NbCuK2Se4 (Fddd); r2SCAN; electronic permittivity 5.07
PbCsAsO4 (C2); r2SCAN; electronic permittivity 2.91; lowest optical vibration at Γ -37 cm⁻¹; highest vibration at Γ, with the longitudinal shift 841 cm⁻¹
Na2AlBS4 (P2/c); r2SCAN; electronic permittivity 4.14
KCuS (Pnma); r2SCAN; electronic permittivity 3.76
GaTl2KF6 (Fm-3m); r2SCAN; electronic permittivity 2.74; lowest optical vibration at Γ -67 cm⁻¹; highest vibration at Γ, with the longitudinal shift 550 cm⁻¹
Na2BeN4 (Aea2); r2SCAN; electronic permittivity 3.17; lowest optical vibration 50 cm⁻¹; highest vibration at Γ, with the longitudinal shift 2170 cm⁻¹; polar coupling factor 1/ε∞ − 1/ε0 0.186
zinc-blende cadmium telluride; r2SCAN; electronic permittivity 7.49; vs measured: electronic permittivity 7.2 (optical dielectric constant)
Y2Zr3O9 (P1); r2SCAN; electronic permittivity 4.51; lowest optical vibration at Γ 89 cm⁻¹; highest vibration at Γ, with the longitudinal shift 738 cm⁻¹; mean frequency of the polar vibrations 164 cm⁻¹
PbCdGeS4 (I-4); r2SCAN; electronic permittivity 7.37
magnesium indium telluride (I-4); r2SCAN; electronic permittivity 7.54
monocalcium aluminate (C2); r2SCAN; electronic permittivity 2.77; lowest optical vibration 61 cm⁻¹; highest vibration at Γ, with the longitudinal shift 940 cm⁻¹; polar coupling factor 1/ε∞ − 1/ε0 0.293
HgAsS3 (P-1); r2SCAN; electronic permittivity 8.02
TaO4Cl (P2_1); r2SCAN; electronic permittivity 4.08
lithium metaaluminate (P4_12_12); r2SCAN; electronic permittivity 2.61
TlIF4 (I4/mcm); HSE06; electronic permittivity 2.58; lowest optical vibration at Γ 27 cm⁻¹; highest vibration at Γ, with the longitudinal shift 533 cm⁻¹
Zn4CsP3 (P4/mmm); r2SCAN; electronic permittivity 8.58; lowest optical vibration at Γ 50 cm⁻¹; highest vibration at Γ, with the longitudinal shift 319 cm⁻¹; mean frequency of the polar vibrations 120 cm⁻¹